r2SCAN run on hexagonal H3LaO3 finished: mass density = 4.42 g cm⁻³, E_compound − E_competing phases = -49 meV per atom, E_coh = 4.87 eV per atom; vs experiment: density 4.44 g/cm³
r2SCAN run on ordered Cd0.5Zn0.5SnSb2 (space group I-4, no. 82) finished: mass density = 5.63 g cm⁻³, E_compound − E_competing phases = 4 meV per atom, E_coh = 2.50 eV per atom, total density of states (TDOS) at E_F = 0.00 per eV per atom
r2SCAN run on CsCuSe2 (space group P21/c) finished: mass density = 4.35 g cm⁻³, E_compound − E_competing phases = 70 meV per atom, E_coh = 3.07 eV per atom
r2SCAN+rVV10 run on BaN2Zr (space group P4/nmm, no. 129) finished: mass density = 5.88 g cm⁻³, E_compound − E_competing phases = -135 meV per atom, E_coh = 6.03 eV per atom
r2SCAN+U+rVV10 run on F6Mg2Mn (space group P-31m, no. 162) finished: mass density = 3.53 g cm⁻³, E_compound − E_competing phases = 23 meV per atom
r2SCAN+U run on CaO6V4 (space group P2_1/m, no. 11) finished: mass density = 4.90 g cm⁻³, E_compound − E_competing phases = 17 meV per atom
r2SCAN run on AlTa (space group P4/mmm, no. 123) finished: mass density = 10.43 g cm⁻³, E_compound − E_competing phases = 51 meV per atom, E_coh = 6.05 eV per atom, total density of states (TDOS) at E_F = 0.37 per eV per atom
r2SCAN run on CuTiV (space group P4/nmm, no. 129) finished: mass density = 6.42 g cm⁻³, E_compound − E_competing phases = -1 meV per atom, E_coh = 4.51 eV per atom, total density of states (TDOS) at E_F = 0.82 per eV per atom
r2SCAN run on Ga2InS4 (space group Fd-3m, no. 227) finished: mass density = 4.36 g cm⁻³, E_coh = 3.43 eV per atom, total density of states (TDOS) at E_F = 0.294 per eV per atom
r2SCAN run on cubic MgO3Si perovskite finished: mass density = 3.91 g cm⁻³, E_compound − E_competing phases = 478 meV per atom, E_coh = 5.56 eV per atom; vs experiment: MgO3Si (orthopyroxene, Pbca): density 3.198 g/cm³
r2SCAN run on YCo3 (space group R-3m) finished: mass density = 7.51 g cm⁻³, E_compound − E_competing phases = 42 meV per atom, E_coh = 4.66 eV per atom, total density of states (TDOS) at E_F = 0.88 per eV per atom
r2SCAN+rVV10 run on Er3Pd2CuIn3 (space group P-62m) finished: mass density = 10.13 g cm⁻³, E_compound − E_competing phases = -22 meV per atom, total density of states (TDOS) at E_F = 0.56 per eV per atom
r2SCAN run on CuPb3Zr5 (space group P6_3/mcm, no. 193) finished: mass density = 9.64 g cm⁻³, E_compound − E_competing phases = -43 meV per atom, E_coh = 4.93 eV per atom, total density of states (TDOS) at E_F = 0.68 per eV per atom
rev-vdW-DF2 run on SeSi (space group Cmc2_1, no. 36) finished: mass density = 3.66 g cm⁻³, E_compound − E_competing phases = 37 meV per atom
r2SCAN run on FeGa2Pt5 (space group Cmmm, no. 65) finished: mass density = 16.54 g cm⁻³, E_compound − E_competing phases = 16 meV per atom, E_coh = 5.33 eV per atom, total density of states (TDOS) at E_F = 0.27 per eV per atom
r2SCAN run on N2YZr (space group R-3m, no. 166) finished: mass density = 6.58 g cm⁻³, E_compound − E_competing phases = -8 meV per atom, total density of states (TDOS) at E_F = 0.23 per eV per atom